Computed values

IrAl intermetallic (space group Pm-3m, no. 221), vacancy-mediated nickel diffusion, on Al's site, paired with a vacancy of Al / RPBE on r2SCAN geometries (remark: the same calculation in r2SCAN missed its lab check; may not be converged with the cell's size) / activation energy of diffusion at a fixed vacancy concentration: 2.84 eV
TiAl3 intermetallic (space group I4/mmm, no. 139), vacancy-mediated osmium diffusion, starting from Os on Al's site and a vacancy of Al, whose lowest pair has Os moved to Ti's site / PBEsol on r2SCAN geometries (remark: the same calculation in r2SCAN missed its lab check) / activation energy of diffusion at a fixed vacancy concentration: 0.90 eV
zirconium carbide ZrC (space group Fm-3m, no. 225), vacancy-mediated yttrium diffusion, on Zr's site, paired with a vacancy of Zr / RPBE on r2SCAN geometries (remark: the same calculation in r2SCAN missed its lab check; a lower path may be missing) / activation energy of diffusion at a fixed vacancy concentration: 4.15 eV
Ti2CN (space group I41/amd), Nb migration by the vacancy mechanism, an ordered alloy, on Ti's site, paired with a vacancy of Ti / RPBE on r2SCAN geometries (remark: the same calculation in r2SCAN missed its lab check) / activation energy of diffusion at a fixed vacancy concentration: 4.29 eV